{"formula": "HgZnS₂", "sg": "P3m1", "xc": "DFT (PBEsol)", "m_h* (harmonic average over directions) [m_e]": 0.186}
{"formula": "WSeS", "sg": "P-3m1", "case": "4/4 superlattice", "xc": "PBE+D3(BJ)", "m_h* (harmonic average over directions) [m_e]": 0.717}